With DFT (r2SCAN), we obtain for ZnBiO2F (P4mm, tetragonal) an electron density-of-states effective mass of 0.40 m_0, an effective conduction band density of states (300 K) of 6.3e+18 cm^-3, an energy offset of the second conduction band from the first of 4.14 eV, an effective mass of holes of 1.2 m_0, a valence-band density-of-states effective mass of 3.5 m_0 and a N_V (300 K) of 1.7e+20 cm^-3.
Calculations on CaMn2I6 (calcium manganese iodide) (P-31m, trigonal) with r2SCAN+U+rVV10 shifted to the HSE06 gap yield a refractive index perpendicular to the c axis at 589 nm of 2.17 and a n_c(589 nm) of 2.13.
With r2SCAN+U, we obtain for AgCu3F9 (silver copper fluoride) (P21, monoclinic) a net magnetization of 0.00 μ_B/atom.
With DFT (r2SCAN), we obtain for Mn3CoAl4 intermetallic (P4/mmm, tetragonal) (remark: metallic, and in good metals electrons carry most of the heat) a Pugh ratio (K/G) of 1.14, a P-wave velocity V_P of 6.47 km/s, a transverse speed of sound of 4.11 km/s, a mean sound velocity v_m of 4.52 km/s, a Θ_D of 570 K and a κ_L,min of 1.5 W/m·K.
Calculations on Ag5Sc2F12 (silver scandium fluoride) (C2/m, monoclinic) with DFT (r2SCAN) yield an energy above the hull (EAH) of 58 meV per atom, a crystal binding energy relative to isolated atoms of 4.18 eV atom⁻¹ and a volumetric mass density of 5.50 g/cc.
Calculations on Zn3Cr4PaO12 (zinc chromium protactinium oxide) (Im-3, cubic) with r2SCAN+U yield a modulus of the Cr atomic spin moment with SO coupling of 2.20 μ_B.
Calculations on RbBiMgTe3 (rubidium bismuth magnesium telluride) (P21/m, monoclinic) with r2SCAN+rVV10 yield a mean Rb Bader volume of 30.0 Å3, a mean Bi Bader volume of 26.9 Å3, a mean Mg Bader volume of 7.3 Å3 and a mean Te Bader volume of 51.6 Å3.
With DFT (r2SCAN), we obtain for Ca2CeZrAs4 (P2/m) an electric field gradient V_zz at Zr of -1.90 ×10²¹ V/m², a (V_xx − V_yy)/V_zz at the Zr site of 0.39, an absolute value of eQV_zz/h at the zirconium nucleus of 8.07 MHz and a frequency of the uppermost Zr NQR line of 2.35 MHz.
With r2SCAN+rVV10, we obtain for SnAs3Te6 (P21/m, monoclinic) a mean Sn Bader volume of 22.0 Å3, a mean As Bader volume of 22.3 Å3 and a mean Te Bader volume of 36.3 Å3.
With r2SCAN+rVV10 shifted to the HSE06 gap, we obtain for RbIrCl6 (rubidium iridium chloride) (R-3m, rhombohedral) a calculated E_onset − E_g of 0.10 eV, a threshold energy for direct absorption of 10 per micrometer of 1.27 eV, a direct contribution to the absorption coefficient at 589 nm of 40 per μm and a η_max of an ideal 0.5 μm thick solar cell (direct transitions only) of 26.8 %.
Calculations on CsErTa6Cl18 (cesium erbium tantalum chloride) (P-31c, trigonal) with r2SCAN+rVV10 shifted to the HSE06 gap (remark: 4f levels left out) yield a calculated E_onset − E_g of 0.05 eV, a threshold energy for direct absorption of 10 per micrometer of 1.89 eV, a direct contribution to the absorption coefficient at 589 nm of 33 per μm and a η_max of an ideal 0.5 μm thick solar cell (direct transitions only) of 17.9 %.
With DFT (r2SCAN), we obtain for Rb2KHgF5 (rubidium potassium mercury fluoride) (Immm, orthorhombic) a shortest Hg–F bond length of 2.22 Å, a shortest Rb–F bond length of 2.71 Å and a shortest K–F bond length of 3.15 Å.
Calculations on BaAgScS3 (barium silver scandium sulfide) (Pnma, orthorhombic) with DFT (r2SCAN) yield a calculated band gap E_g of 1.26 eV.
Calculations on LiCr2TiSe6 (P-3m1) with hybrid DFT (HSE06) yield a calculated band gap E_g of 0.00 eV.
Calculations on InSnSb2 (indium tin antimonide) (R-3m, rhombohedral) with r2SCAN+rVV10 yield a shortest In–Sb bond length of 3.04 Å and a shortest Sn–Sb bond length of 3.04 Å.
With r2SCAN+rVV10, we obtain for La4AsTe2Se (P2/m) an E_F-referenced center of mass of the occupied As 4p partial DOS of -2.78 eV, a n(Te 5s) per atom summed over filled states of 1.6, an E_F-referenced center of mass of the occupied Te 5s partial DOS of -12.04 eV, a n(Te 5p) per atom summed over filled states of 4.4, an E_F-referenced center of mass of the occupied Te 5p partial DOS of -3.74 eV and a n(Se 4p) per atom summed over filled states of 4.4.